Relaxed structures from a DFT study of an In vacancy near the interface of Al2O3 on cation-terminated In0.5Ga0.5As(001)

They can include metastable forms and reference structures, such as a clean host or a free molecule. Learned potentials proposed many of the starting structures, and made any amorphous part.

A periodic cell (Al58As48Ga28H2In27O98, charge -1), relaxed in HSE06:
261
Lattice="11.849 0 0 0 11.7451 0 0.4268 0.5867 31.418" pbc="T T T"
O 7.692 10.435 0.037
Ga 1.945 2.382 0.073
Ga 9.009 3.193 0.229
In 6.368 5.512 0.154
Ga 8.552 8.815 0.165
In 11.599 6.609 0.261
In 6.107 0.053 0.485
Ga 2.979 9.123 0.581
As 4.328 4.525 1.502
As 10.317 4.759 1.65
As 11.082 11.301 1.615
As 7.671 1.754 1.721
As 7.443 7.379 1.736
As 1.633 7.525 1.831
As 4.303 10.682 1.949
As 1.079 1.153 2.048
Ga 9.264 0.379 3.149
In 5.962 3.274 3.098
Ga 3.213 6.076 3.088
In 0.119 9.277 3.11
In 11.876 3.256 3.196
Ga 8.961 6.116 3.212
In 5.969 9.074 3.168
Ga 2.93 0.267 3.457
As 7.729 10.563 4.51
As 1.763 4.657 4.592
As 10.37 7.686 4.564
As 4.43 1.792 4.686
As 7.58 4.655 4.684
As 4.409 7.61 4.682
As 10.319 1.877 4.802
As 1.667 10.467 4.867
In 6.084 0.243 6.024
In 0.136 6.175 6.005
Ga 3.061 3.222 6.149
In 6.02 6.157 6.133
Ga 8.985 9.091 6.068
In 11.917 0.315 6.178
Ga 8.925 3.261 6.224
Ga 3.083 9.024 6.227
As 7.583 1.715 7.634
As 1.706 1.757 7.64
As 4.429 4.682 7.626
As 10.39 4.736 7.584
As 1.678 7.561 7.642
As 7.631 7.637 7.595
As 10.324 10.54 7.611
As 4.487 10.555 7.594
Ga 9.018 6.175 9.049
Ga 3.092 0.264 9.056
Ga 8.972 0.251 9.086
In 6.005 3.199 9.093
In 11.937 3.226 9.077
Ga 3.058 6.112 9.094
In 6.034 9.08 9.087
In 11.92 9.062 9.065
As 7.652 4.687 10.522
As 1.694 10.531 10.514
As 4.432 1.72 10.576
As 10.362 1.718 10.557
As 1.68 4.677 10.583
As 4.449 7.569 10.557
As 10.36 7.591 10.593
As 7.619 10.53 10.589
In 11.958 0.226 12.024
Ga 3.045 3.19 12.005
Ga 9 3.214 11.996
In 6.086 6.136 12.037
Ga 3.036 9.036 11.959
Ga 8.966 9.035 12.042
In 6.059 0.289 12.051
In 11.959 6.135 12.085
As 4.418 10.483 13.395
As 1.681 1.739 13.488
As 7.652 1.797 13.513
As 4.473 4.63 13.456
As 10.374 4.624 13.545
As 10.335 10.488 13.495
As 1.685 7.648 13.55
As 7.643 7.58 13.601
Ga 3.067 11.941 14.821
Ga 3.143 6.137 14.868
Ga 9.019 12.022 14.919
In 11.907 3.112 15.048
In 5.987 3.176 15.024
In 5.986 9.122 14.963
Ga 9.012 6.038 15.056
In 11.824 9.009 15.061
As 1.894 4.556 16.301
As 1.605 10.635 16.318
As 4.554 1.418 16.362
As 4.458 7.555 16.438
As 7.508 10.741 16.361
As 10.407 1.541 16.553
As 7.65 4.539 16.553
As 10.405 7.408 16.662
Ga 2.851 8.991 17.615
Ga 8.817 9.107 17.585
Ga 3.126 2.849 17.654
In 6.435 6.476 17.795
Ga 8.911 2.818 18.03
In 0.604 5.999 17.962
In 0.48 0.454 18.129
In 6.141 0.399 18.344
O 1.431 7.891 18.3
O 7.405 8.182 18.447
O 1.599 2.199 18.591
O 4.356 3.387 18.949
O 7.91 1.5 18.991
H 9.683 3.731 19.027
O 3.058 10.001 19.082
O 8.798 10.161 19.228
O 3.416 6.093 19.537
O 4.379 0.765 19.63
O 0.691 4.777 19.737
O 5.838 10.368 19.74
Al 4.606 4.891 19.795
O 6.109 5.869 19.796
Al 7.257 9.34 19.8
Al 0.971 8.48 19.86
O 11.345 9.371 20.021
Al 1.149 3.075 20.058
O 11.673 11.817 20.053
Al 10.185 10.75 20.247
Al 4.101 10.837 20.165
Al 4.4 2.305 20.589
Al 8.063 1.522 20.815
O 11.907 7.208 20.807
O 6.309 2.246 20.916
O 11.515 2.588 20.865
Al 3.165 6.9 21.016
O 2.318 8.405 21
O 2.609 3.021 21.053
O 9.651 0.59 21.245
O 7.236 8.266 21.242
Al 0.5 5.62 21.27
O 4.79 4.071 21.373
Al 6.263 6.745 21.358
O 8.597 3.161 21.524
Al 10.983 8.577 21.67
O 9.564 9.816 21.689
Al 11.468 0.939 21.764
O 3.263 10.717 21.824
Al 6.739 3.73 21.916
O 7.385 11.976 21.949
Al 10.324 3.348 21.967
O 2.182 5.722 21.987
O 4.625 6.971 21.989
O 4.307 1.305 22.209
O 10.951 5.001 22.185
Al 3.093 4.121 22.422
O 6.979 5.476 22.364
O 1.268 0.996 22.5
Al 2.215 9.377 22.508
Al 6 1.137 22.59
O 9.837 7.521 22.567
Al 8.418 8.673 22.611
O 0.405 9.292 22.709
Al 9.037 11.474 22.882
Al 2.9 12.168 22.878
O 11.053 2.396 23.292
O 10.921 11.598 23.33
O 6.529 2.742 23.359
Al 10.258 6.071 23.462
O 1.612 3.833 23.566
O 2.972 8.14 23.604
O 4.181 4.774 23.684
Al 3.862 6.582 23.751
O 8.402 10.042 23.812
Al 1.079 2.157 23.92
O 7.561 7.723 23.895
O 8.838 1.221 23.959
Al 7.321 5.998 24.059
O 2.037 10.399 24.146
O 8.975 5.176 24.231
Al 11.96 10.435 24.2
O 6.151 0.495 24.366
O 2.778 1.412 24.383
O 11.75 6.425 24.37
Al 7.327 1.799 24.577
Al 1.219 5.213 24.653
O 5.348 6.749 24.709
Al 10.328 1.676 24.892
Al 2.512 8.917 25.103
O 10.749 9.428 25.078
Al 5.081 4.737 25.225
O 2.662 6.051 25.175
Al 8.149 8.923 25.191
O 6.841 4.795 25.263
O 12.094 1.849 25.504
O 6.285 9.564 25.471
O 9.383 7.475 25.614
Al 11.294 7.787 25.611
O 10.162 3.354 25.804
Al 8.522 4.131 25.754
Al 5.971 11.261 25.828
Al 3.641 1.581 25.901
Al 5.495 8.07 25.882
O 4.596 3.14 25.965
O 7.756 2.498 26.079
O 1.112 8.573 26.1
O 12.114 11.101 26.104
O 1.111 4.396 26.214
O 3.799 8.521 26.25
O 9.69 12.22 26.275
Al 10.186 10.471 26.541
O 4.484 11.882 26.507
O 8.566 9.667 26.782
Al 11.602 3.433 26.867
Al 2.687 5.138 26.913
O 4.593 5.481 26.895
Al 0.708 0.865 27.047
O 11.236 6.601 26.978
O 2.323 1.642 27.085
Al 9.479 6.571 27.099
O 6.684 7.508 27.118
O 6.826 11.998 27.234
Al 8.327 1.208 27.306
O 8.685 5.043 27.312
Al 0.803 9.924 27.434
Al 4.848 3.771 27.719
Al 3.018 7.972 27.799
O 2.058 6.494 27.881
O 11.012 9.468 27.894
O 11.41 1.994 27.98
O 3.118 3.918 28.173
Al 5.771 6.366 28.206
Al 7.856 8.696 28.178
Al 0.388 6.152 28.328
O 2.238 9.39 28.391
O 0.959 11.463 28.412
Al 5.313 12.261 28.403
O 4.873 2.214 28.456
O 8.617 2.664 28.487
O 11.797 4.446 28.489
O 6.255 4.634 28.497
O 9.14 7.458 28.516
Al 3.038 2.056 28.681
O 4.463 7.571 28.659
Al 7.97 4.267 28.789
O 9.092 12.069 28.84
O 6.521 9.693 28.897
Al 10.032 1.788 29.124
O 3.649 12.005 29.101
Al 10.413 8.518 29.334
Al 2.312 10.936 29.404
O 11.736 7.216 29.592
O 8.843 9.516 29.594
Al 7.817 11.034 29.645
O 6.573 7.058 29.74
O 1.693 2.208 29.834
Al 5.513 8.517 29.759
O 6.424 12.159 29.831
Al 12.229 3.431 29.89
O 10.613 2.778 30.472
O 8.255 4.709 30.496
O 2.14 10.517 31.032
O 10.657 8.796 31.149
O 1.164 4.343 31.16
O 4.835 8.93 31.223
H 3.912 2.863 31.318

A periodic cell (Al58As48Ga28H2In27O98, charge -2, net moment 1 μB), relaxed in HSE06:
261
Lattice="11.849 0 0 0 11.7451 0 0.4268 0.5867 31.418" pbc="T T T"
Ga 2.084 2.48 0.052
O 7.917 10.614 0.133
Ga 9.044 3.292 0.235
In 6.493 5.797 0.161
In 11.515 6.778 0.199
In 6.143 0.052 0.518
Ga 2.975 9.127 0.568
Ga 9.156 9.402 0.805
As 4.449 4.691 1.479
As 7.678 1.817 1.721
As 10.341 4.854 1.661
As 1.608 7.54 1.831
As 7.67 7.619 1.774
As 1.139 1.181 1.922
As 4.322 10.671 1.949
As 10.764 10.98 1.88
In 0.08 3.25 3.092
In 5.979 3.342 3.083
Ga 3.197 6.099 3.092
In 5.983 9.063 3.193
Ga 9.108 0.381 3.261
Ga 8.95 6.156 3.262
In 0.143 9.172 3.286
Ga 2.935 0.347 3.381
As 1.743 4.671 4.595
As 7.642 10.58 4.625
As 4.44 1.84 4.671
As 7.581 4.681 4.718
As 4.384 7.641 4.702
As 10.355 7.652 4.699
As 10.334 1.919 4.762
As 1.711 10.543 4.868
In 6.029 0.302 6.086
Ga 3.057 3.251 6.137
In 0.147 6.154 6.076
In 6.005 6.189 6.138
Ga 8.972 9.122 6.13
In 11.912 0.356 6.157
Ga 8.945 3.278 6.223
Ga 3.083 9.082 6.243
As 1.696 1.79 7.646
As 4.416 4.716 7.637
As 10.376 4.741 7.637
As 7.607 7.66 7.633
As 10.329 10.593 7.629
As 7.585 1.759 7.657
As 1.683 7.607 7.663
As 4.462 10.598 7.652
Ga 3.064 0.311 9.087
Ga 8.971 0.296 9.101
In 6.004 3.249 9.103
In 11.941 3.245 9.107
Ga 3.058 6.156 9.106
Ga 9 6.202 9.077
In 6.024 9.116 9.118
In 11.92 9.109 9.077
As 4.418 1.779 10.589
As 10.353 1.758 10.59
As 1.674 4.728 10.595
As 7.628 4.733 10.563
As 4.436 7.61 10.589
As 10.356 7.635 10.598
As 1.668 10.583 10.555
As 7.621 10.571 10.603
In 6.052 0.339 12.04
Ga 3.039 3.256 12.02
Ga 8.994 3.265 12.019
Ga 3.016 9.076 11.979
Ga 8.972 9.078 12.05
In 11.943 0.286 12.072
In 6.059 6.179 12.082
In 11.947 6.181 12.094
As 4.407 10.539 13.386
As 1.659 1.84 13.513
As 7.633 1.844 13.514
As 4.429 4.689 13.511
As 10.327 10.525 13.525
As 10.37 4.678 13.567
As 7.659 7.619 13.608
As 1.672 7.681 13.573
Ga 3.079 0.296 14.783
Ga 8.997 0.328 14.915
Ga 3.062 6.154 14.95
In 6 9.177 14.922
In 5.977 3.225 15.028
In 11.935 3.247 15.117
Ga 9.031 6.096 15.091
In 11.817 9.029 15.083
As 1.602 10.734 16.255
As 7.481 10.791 16.348
As 4.514 1.501 16.365
As 4.502 7.601 16.399
As 10.381 1.618 16.524
As 1.774 4.734 16.508
As 7.654 4.566 16.555
As 10.413 7.461 16.711
Ga 2.897 9.08 17.446
Ga 8.79 9.132 17.531
Ga 3.065 2.93 17.659
In 6.417 6.469 17.802
Ga 8.886 2.836 18.048
In 0.412 0.511 18.068
O 1.534 8.028 18.206
In 6.105 0.423 18.314
In 0.538 6.205 18.346
O 7.38 8.193 18.382
O 1.603 2.158 18.606
O 7.887 1.492 18.974
O 4.337 3.353 18.962
H 9.643 3.735 19.065
O 2.845 10.033 19.121
O 8.798 10.151 19.177
O 3.354 6.026 19.542
O 4.361 0.72 19.618
Al 1.392 8.998 19.653
O 5.755 10.28 19.691
O 0.707 4.639 19.801
Al 4.578 4.854 19.813
O 6.066 5.849 19.783
Al 7.239 9.314 19.76
O 11.565 9.376 19.938
O 11.675 11.803 19.998
Al 1.15 2.967 20.108
Al 10.242 10.656 20.193
Al 4.067 10.812 20.173
Al 4.394 2.256 20.603
O 11.87 7.016 20.566
Al 8.054 1.467 20.8
O 6.298 2.205 20.91
O 11.5 2.495 20.899
Al 3.111 6.824 21.028
O 2.321 8.35 21.001
O 2.616 2.921 21.093
O 9.633 0.489 21.212
O 7.241 8.208 21.17
Al 0.474 5.528 21.29
O 4.767 4.019 21.384
Al 6.247 6.708 21.359
O 8.599 3.081 21.539
Al 11.108 8.411 21.479
O 9.663 9.59 21.497
Al 11.464 0.846 21.755
O 3.23 10.654 21.808
Al 6.737 3.668 21.927
O 7.377 11.934 21.939
Al 10.321 3.265 22.007
O 2.152 5.66 22.02
O 4.595 6.892 21.972
O 4.319 1.206 22.209
O 10.959 4.902 22.233
O 6.959 5.414 22.34
Al 3.082 4.056 22.444
O 1.266 0.928 22.511
O 9.93 7.407 22.487
Al 8.525 8.565 22.484
Al 2.214 9.292 22.524
Al 6.004 1.07 22.627
O 0.418 9.151 22.662
Al 9.032 11.472 22.867
Al 2.895 12.097 22.891
O 10.92 11.471 23.206
O 11.048 2.317 23.331
O 6.531 2.676 23.369
Al 10.253 6.007 23.475
O 1.618 3.757 23.585
O 2.987 8.083 23.606
O 4.178 4.699 23.706
O 8.453 9.965 23.653
Al 3.868 6.517 23.769
O 7.603 7.658 23.762
Al 1.084 2.083 23.941
O 8.856 1.172 23.981
Al 7.279 5.961 24.042
O 2.005 10.32 24.124
Al 11.937 10.333 24.119
O 8.949 5.12 24.217
O 2.794 1.32 24.402
O 11.747 6.352 24.389
O 6.187 12.178 24.389
Al 7.337 1.756 24.608
Al 1.233 5.16 24.661
O 5.381 6.722 24.66
Al 10.323 1.698 24.955
O 10.743 9.378 25.039
Al 2.482 8.843 25.106
Al 8.139 8.88 25.053
Al 5.082 4.604 25.234
O 6.831 4.738 25.244
O 2.66 6.023 25.167
O 6.285 9.492 25.352
O 12.102 1.802 25.516
O 9.356 7.436 25.537
Al 11.267 7.733 25.591
O 10.188 3.367 25.834
Al 8.526 4.132 25.761
Al 3.684 1.452 25.925
Al 5.469 8.035 25.854
Al 6.04 11.172 25.855
O 4.657 2.999 25.967
O 7.805 2.486 26.083
O 1.08 8.512 26.105
O 12.097 11.055 26.095
O 1.148 4.336 26.219
O 3.772 8.462 26.244
O 9.713 12.225 26.296
Al 10.162 10.446 26.485
O 4.529 11.749 26.517
O 8.51 9.68 26.615
Al 11.625 3.45 26.902
O 4.578 5.365 26.857
Al 0.713 0.82 27.046
Al 2.69 5.066 26.96
O 11.153 6.587 26.98
O 2.361 1.533 27.098
Al 9.387 6.624 27.081
O 6.629 7.426 27.055
O 6.9 11.982 27.225
Al 8.371 1.226 27.34
O 8.655 5.065 27.302
Al 0.745 9.882 27.44
Al 4.884 3.643 27.731
Al 2.958 7.903 27.774
O 1.986 6.432 27.872
O 10.927 9.478 27.866
O 11.475 2.013 27.988
Al 7.668 8.828 28.056
O 3.16 3.815 28.177
Al 5.737 6.312 28.187
Al 12.153 6.183 28.344
O 4.921 2.06 28.45
O 8.981 7.542 28.446
O 2.183 9.317 28.39
O 0.946 11.419 28.418
Al 5.37 12.045 28.43
O 8.65 2.721 28.502
O 11.812 4.455 28.505
O 6.244 4.588 28.507
O 6.092 9.643 28.506
Al 3.085 1.939 28.7
O 4.35 7.396 28.656
Al 7.975 4.316 28.806
O 9.239 12.184 28.887
Al 10.109 1.922 29.136
O 3.669 11.89 29.135
Al 10.167 8.618 29.307
O 8.607 9.636 29.37
Al 2.292 10.858 29.404
O 11.575 7.253 29.57
Al 5.372 8.509 29.628
O 6.52 7.108 29.69
Al 8.099 11.208 29.807
O 1.763 2.212 29.865
Al 0.476 3.47 29.913
O 6.521 12.027 29.865
O 10.683 2.866 30.504
O 8.3 4.799 30.492
O 2.082 10.454 31.035
O 1.279 4.415 31.134
O 4.788 8.93 31.143
O 10.556 8.932 31.053
H 4.049 2.98 31.242

A periodic cell (Al58As48Ga28H2In27O98, charge -2, net moment 1 μB), relaxed in HSE06:
261
Lattice="11.849 0 0 0 11.7451 0 0.4268 0.5867 31.418" pbc="T T T"
Ga 2.069 0.738 0.042
Ga 9.077 3.101 0.034
H 3.599 1.152 0.113
In 6.471 5.677 0.071
In 11.531 6.434 0.133
O 7.916 10.65 0.187
In 6.114 0.074 0.514
Ga 2.946 9.291 0.85
Ga 9.043 9.34 0.864
As 4.397 4.562 1.387
As 7.692 1.789 1.692
As 10.23 4.71 1.653
As 1.564 7.514 1.745
As 7.583 7.509 1.773
As 10.712 10.898 1.942
As 0.925 0.991 2.127
As 4.482 10.608 2.129
In 5.962 3.302 3.033
Ga 3.198 6.046 2.993
In 11.863 3.243 3.109
Ga 9.072 0.333 3.276
Ga 8.885 6.058 3.251
In 6.041 8.906 3.348
In 0.084 9.07 3.31
Ga 2.889 0.242 3.462
As 1.743 4.63 4.548
As 4.435 1.778 4.652
As 7.541 4.592 4.729
As 4.34 7.511 4.728
As 10.312 7.539 4.696
As 7.649 10.524 4.674
As 10.322 1.85 4.78
As 1.681 10.407 4.906
In 6.001 0.239 6.098
Ga 3.051 3.196 6.109
In 0.132 6.069 6.069
Ga 8.979 9.049 6.15
In 11.899 0.274 6.161
Ga 8.925 3.205 6.232
In 5.987 6.095 6.166
Ga 3.064 8.97 6.275
As 1.688 1.731 7.621
As 4.393 4.633 7.65
As 10.359 4.67 7.635
As 7.593 7.592 7.633
As 4.442 10.519 7.65
As 10.327 10.521 7.643
As 7.569 1.687 7.662
As 1.655 7.512 7.68
Ga 8.96 0.229 9.103
Ga 3.051 0.25 9.074
In 5.995 3.178 9.11
In 11.932 3.177 9.096
Ga 3.042 6.079 9.118
Ga 8.99 6.14 9.076
In 11.915 9.041 9.089
In 6.016 9.054 9.119
As 1.66 10.528 10.548
As 4.404 1.711 10.585
As 10.344 1.697 10.581
As 1.656 4.658 10.595
As 7.618 4.673 10.555
As 4.423 7.549 10.58
As 10.345 7.571 10.597
As 7.611 10.51 10.601
In 6.046 0.283 12.036
Ga 3.031 3.195 12.014
Ga 8.991 3.211 12.008
Ga 3.01 9.022 11.969
Ga 8.966 9.022 12.043
In 11.937 0.232 12.065
In 6.051 6.124 12.072
In 11.941 6.125 12.093
As 4.397 10.489 13.373
As 1.65 1.79 13.501
As 7.629 1.796 13.5
As 4.421 4.637 13.496
As 10.322 10.473 13.511
As 10.362 4.626 13.558
As 1.668 7.63 13.562
As 7.652 7.566 13.59
Ga 3.077 11.999 14.768
Ga 8.996 0.281 14.898
Ga 3.061 6.106 14.94
In 5.996 9.127 14.897
In 5.975 3.182 15.012
In 11.939 3.208 15.107
Ga 9.024 6.053 15.075
In 11.817 8.986 15.07
As 1.603 10.695 16.233
As 4.515 1.46 16.345
As 7.466 10.748 16.316
As 4.512 7.553 16.383
As 10.377 1.583 16.501
As 7.641 4.535 16.536
As 1.773 4.697 16.5
As 10.4 7.425 16.685
Ga 2.915 9.046 17.413
Ga 8.776 9.098 17.505
Ga 3.088 2.901 17.646
In 6.424 6.44 17.807
In 0.423 0.495 18.032
Ga 8.878 2.813 18.014
O 1.548 7.995 18.162
In 6.11 0.384 18.288
In 0.516 6.184 18.321
O 7.395 8.153 18.394
O 1.636 2.117 18.594
O 7.87 1.478 18.931
O 4.363 3.327 18.948
H 9.647 3.713 19.022
O 2.857 10.013 19.087
O 8.784 10.15 19.119
O 3.405 6.01 19.512
O 4.377 0.695 19.599
Al 1.393 8.986 19.594
O 5.767 10.247 19.675
O 0.758 4.614 19.771
Al 4.609 4.826 19.801
O 6.097 5.821 19.789
Al 7.258 9.287 19.765
O 11.547 9.334 19.84
O 11.681 11.763 19.951
Al 1.191 2.947 20.087
Al 10.23 10.631 20.139
Al 4.081 10.785 20.149
O 11.822 6.941 20.455
Al 4.429 2.236 20.59
Al 8.047 1.462 20.759
O 11.501 2.495 20.816
O 6.32 2.206 20.887
O 2.313 8.315 20.941
Al 3.138 6.806 20.994
O 9.607 0.469 21.114
O 2.651 2.923 21.087
O 7.237 8.191 21.189
Al 0.493 5.503 21.255
Al 11.051 8.322 21.333
O 4.796 4.011 21.381
Al 6.241 6.696 21.364
O 9.63 9.503 21.39
O 8.614 3.083 21.494
Al 11.457 0.845 21.654
O 3.23 10.618 21.788
Al 10.338 3.278 21.949
Al 6.758 3.668 21.916
O 7.382 11.915 21.92
O 2.161 5.659 21.979
O 4.594 6.923 21.969
O 4.362 1.169 22.173
O 11 4.901 22.243
O 1.296 0.925 22.384
Al 3.111 4.081 22.438
O 6.976 5.419 22.35
O 9.947 7.369 22.464
Al 8.544 8.526 22.491
O 0.389 9.023 22.505
Al 2.199 9.246 22.463
Al 6.033 1.056 22.647
Al 9.027 11.465 22.806
Al 2.913 12.098 22.824
O 10.916 11.395 22.997
O 11.047 2.282 23.23
O 6.582 2.663 23.35
Al 10.319 6.026 23.52
O 1.641 3.744 23.572
O 2.933 8.108 23.616
O 8.587 9.932 23.644
O 4.198 4.76 23.688
Al 1.085 2.059 23.79
Al 3.837 6.565 23.804
O 7.655 7.661 23.82
Al 11.842 10.179 23.81
O 8.903 1.12 23.946
Al 7.338 5.963 24.042
O 1.829 10.319 24.041
O 8.99 5.149 24.234
O 2.85 1.29 24.352
O 6.244 12.187 24.4
O 11.786 6.341 24.46
Al 7.408 1.755 24.596
Al 1.226 5.103 24.71
O 5.314 6.815 24.722
Al 10.335 1.679 24.934
Al 8.213 8.908 25.094
Al 2.433 8.968 25.092
O 12.125 1.491 25.234
O 6.831 4.792 25.247
O 2.659 5.964 25.206
O 11.022 9.501 25.193
Al 5.071 4.711 25.25
O 6.377 9.549 25.367
O 9.5 7.525 25.593
O 10.274 3.358 25.774
Al 8.569 4.158 25.758
Al 11.437 7.734 25.779
Al 3.761 1.502 25.875
Al 5.421 8.17 25.889
Al 6.16 11.223 25.914
O 7.916 2.517 26.018
O 4.667 3.077 25.963
O 1.275 8.328 26.207
O 3.753 8.746 26.207
O 9.79 0.512 26.317
O 1.119 4.262 26.254
O 4.657 11.87 26.549
O 8.596 9.732 26.64
Al 10.307 10.502 26.636
Al 0.802 0.995 26.815
O 4.544 5.42 26.886
O 12.204 11.099 26.872
Al 11.508 3.592 27.02
Al 2.637 5.138 26.995
O 2.437 1.526 27.083
O 11.207 6.587 27.149
Al 9.453 6.67 27.148
O 6.559 7.521 27.102
O 8.7 5.096 27.278
O 7.026 12.07 27.262
Al 8.513 1.35 27.455
Al 2.611 8.086 27.61
Al 4.891 3.743 27.737
O 11.644 2.01 27.86
O 1.927 6.451 27.954
Al 7.633 8.919 28.033
O 10.81 9.527 28.128
O 3.137 3.855 28.171
Al 5.579 6.428 28.176
O 4.161 7.599 28.442
O 6.03 9.771 28.398
Al 5.469 12.178 28.388
O 4.951 2.173 28.485
O 8.413 2.729 28.538
O 11.623 4.427 28.534
O 6.201 4.747 28.543
O 8.85 7.558 28.483
Al 0.444 10.369 28.459
Al 3.114 2.058 28.681
Al 12.177 6.118 28.677
O 2.021 9.53 28.67
Al 7.931 4.327 28.758
O 9.388 12.24 28.968
O 3.701 12.001 29.097
Al 10.953 1.233 29.356
Al 5.172 8.659 29.429
O 8.469 9.665 29.446
Al 10.01 8.583 29.45
O 11.427 7.383 29.599
O 12.112 11.689 29.556
O 6.182 7.235 29.795
Al 2.963 10.604 29.75
Al 8.173 11.307 29.84
O 6.548 12.062 29.882
O 1.859 2.38 29.991
Al 0.559 3.686 29.987
O 10.933 2.704 30.53
O 8.319 4.816 30.465
O 0.927 5.316 30.476
O 4.13 9.49 30.549
O 10.422 8.855 31.185
O 2.347 11.161 31.316
